Q: What does PBEsol give for the band of the O-H stretch of weakly hydrogen-bonded OH bonded to Si (the lower in wavenumber of 2 such; 2 modes per cell) at the reacting site before the step Ru(chd)(CO)3 → Ru(chd)(CO)2* + CO (chd = 1,3-cyclohexadiene) on α-cristobalite SiO2(101) with a single-silanol density of 4.9 nm⁻² (1.6 nm² per periodic cell)?
A: The mean bond length ⟨r⟩ of the stretching bonds is 0.985 Å.